Calculated properties

With GW (G0W0@HSE06), we obtain for triclinic Cu₄Zn₂Si₂Se₅S₃ [P1, #1] ([001]–[100] shear strain: +6.75%) a theoretical Eg^dir of 2.140 eV.
Calculations on tetragonal KCu₂VO₄ [I-42m, #121] with AM05 yield a theoretical Eg^dir of 0.586 eV.